DFT results

We ran DD-PBE0 on HSE06 geometries on Ge on Si's site next to interstitial Si in diamond cubic Si (Fd-3m) (charge -1, spin 1/2, about Cs symmetry, nucleus: Ge with 4 Si at 2.34 to 2.53 Å, part of the defect and with the most spin) (remark: probably depends on the cell's size; sensitive to the k-mesh) and found that its net spin on the atom (in its Voronoi cell) is 0.111 electrons.